Calculated properties

With a mean-field microkinetic model on RPBE//rev-vdW-DF2 (worse than guessing on published processes), we obtain for thermal (plasma-free) ALD of Mo on Mo(110), MoI₄ + N₂H₄ chemistry (doses: 10 Pa for 2 s then 100 Pa for 10 s, with 5 s purges) (remark: this model missed its lab check; saturation is unsure, as dense layers rebuild the surface; no growth of Mo, with solid MoN favoured; that may be false, as this functional puts deposition too far uphill; not yet steady) a net growth per cycle (GPC) of Mo at 100 °C of 0.0054 atoms/nm².